At the r²SCAN on HSE06 geometries level, a pair made of a vacant C site and substitutional P on the Si site in zinc-blende silicon carbide (3C polytype, charge 0, spin 1/2, about Cs symmetry, nucleus: Si with 4 C at 1.88 to 1.89 Å, 3.05 Å from the atom with the most spin, mean of 2 alike) (remark: the isotropic part lacks core polarization) shows a Fermi-contact hyperfine coupling a for silicon-29 of -16.4 MHz and an anisotropic part b of the silicon-29 hyperfine interaction (where A∥ = a + 2b) of -1.37 MHz.